| formula | space group | functional | result |
|---|---|---|---|
| ZnVO3 | Cmcm | DFT-PBEsol | net spin moment 0.00 μ_B/atom |
| LaRu2B6 | Immm | DFT (r2SCAN) | formation energy per atom -0.46 eV/atom |